[DFT (r2SCAN)] BCoTa (Pnma): density = 12.91 g/cc, E_compound − E_competing phases = 42 meV/atom, E_coh = 6.83 eV per atom, density of states at the Fermi energy = 0.63 per eV per atom
[r2SCAN+U] Fe₅NiO₉ (P1̄): density = 5.32 g/cc, E_compound − E_competing phases = 52 meV/atom
[DFT (r2SCAN)] Al₂C₂Y (P6₃/mmc): density = 4.01 g/cc, E_compound − E_competing phases = 65 meV/atom, E_coh = 5.70 eV per atom
[DFT (r2SCAN)] Ba₂H₄Pt (Pbcm): density = 6.10 g/cc, E_compound − E_competing phases = 27 meV/atom, E_coh = 3.40 eV per atom
[DFT (r2SCAN)] Ca₄CdO₅ (C2/m): density = 4.31 g/cc, E_compound − E_competing phases = 0 meV/atom, E_coh = 5.20 eV per atom
[r2SCAN+rVV10] AsRh₂Sn (P2₁/c): density = 9.94 g/cc, E_compound − E_competing phases = -66 meV/atom, E_coh = 5.14 eV per atom, density of states at the Fermi energy = 0.18 per eV per atom
[r2SCAN+rVV10] lithium fluoride: density = 2.75 g/cc, E_compound − E_competing phases = -767 meV/atom, E_coh = 4.46 eV per atom [measured: density 2.639 g/cm³ (rock salt, X-ray), cohesive energy 4.42 eV per atom (NaCl type)]
[DFT (r2SCAN)] bismuth magnesium titanate (R3): density = 7.72 g/cc, E_compound − E_competing phases = 14 meV/atom, E_coh = 5.05 eV per atom
[DFT (r2SCAN)] BNb₅Si₃ (P6₃/mcm): density = 6.99 g/cc, E_compound − E_competing phases = -6 meV/atom, E_coh = 6.57 eV per atom, density of states at the Fermi energy = 0.46 per eV per atom
[DFT (r2SCAN)] Ba₅O₉Sn₂ (C2): density = 6.48 g/cc, E_compound − E_competing phases = 10 meV/atom, E_coh = 5.26 eV per atom
[r2SCAN+rVV10] RbPb2Br5 (I4/mcm): density = 5.88 g/cc, E_compound − E_competing phases = -22 meV/atom, E_coh = 3.13 eV per atom
[DFT (r2SCAN)] Ti2Ta3Re3N12 (P-62m): density = 10.02 g/cc, E_coh = 6.40 eV per atom, density of states at the Fermi energy = 0.204 per eV per atom
[DFT (r2SCAN)] CsO₆Rh₃ (P4₁): density = 5.89 g/cc, E_compound − E_competing phases = 34 meV/atom, E_coh = 4.50 eV per atom, density of states at the Fermi energy = 0.17 per eV per atom
[DFT (r2SCAN)] Ga₃InO₆ (Cm): density = 6.10 g/cc, E_compound − E_competing phases = 23 meV/atom, E_coh = 4.77 eV per atom
[DFT (r2SCAN)] magnesium gallium selenide (I4̄): density = 4.45 g/cc, E_compound − E_competing phases = -15 meV/atom, E_coh = 3.44 eV per atom
[DFT (r2SCAN)] indium arsenate (Cmcm): density = 5.36 g/cc, E_compound − E_competing phases = -80 meV/atom, E_coh = 4.37 eV per atom